Computed values

| Formula | Space group | Functional | Mixing enthalpy with respect to Cmme BaZrF6 and Cmme BaHfF6 [meV/atom] |
|---|---|---|---|
| Ba2F12HfZr | C222 | HSE06 | 0.041 |